Simulation summary

Calculations on a Pt dopant on an Al site in aluminium nitride (charge 0, spin 3/2, about C3v symmetry, nucleus: N with 4 Al at 1.88 to 1.90 Å, 4.8 Å from the atom with the most spin, mean of 9 alike) with PBEsol on HSE06 geometries yield an isotropic part of the nitrogen-14 hyperfine tensor of 0.77 MHz, a dipolar hyperfine coupling T of ¹⁴N (A∥ = A_iso + 2T) of 0.31 MHz, an e²Qq/h (¹⁴N) of -0.12 MHz and a ∫(ρ↑ − ρ↓) dV over the atom's Voronoi cell of 0.015 electrons.
With PBEsol on HSE06 geometries, we obtain for the complex formed by an O dopant on a N site and a B-on-N antisite defect in h-boron nitride (at the measured lattice, charge 0, spin 1/2, about C1 symmetry, nucleus: N with 3 B at 1.44 to 1.45 Å, 3.27 Å from the atom with the most spin, the higher in isotropic coupling's size of 2 such) an isotropic part of the nitrogen-14 hyperfine tensor of 3.62 MHz, a dipolar hyperfine coupling T of ¹⁴N (A∥ = A_iso + 2T) of 1.01 MHz, an e²Qq/h (¹⁴N) of 0.14 MHz and a ∫(ρ↑ − ρ↓) dV over the atom's Voronoi cell of 0.021 electrons.
Calculations on the complex formed by a S dopant on a N site and a Mn dopant on a Ga site in gallium mononitride (charge 0, spin 5/2, about Cs symmetry, nucleus: N with 3 Ga at 1.91 Å and 1 Mn at 2.03 Å, 2.03 Å from the atom with the most spin) with DD-PBE0 on HSE06 geometries yield an isotropic part of the nitrogen-14 hyperfine tensor of 0.53 MHz, a dipolar hyperfine coupling T of ¹⁴N (A∥ = A_iso + 2T) of 0.24 MHz, an e²Qq/h (¹⁴N) of -1.67 MHz and a ∫(ρ↑ − ρ↓) dV over the atom's Voronoi cell of 0.076 electrons.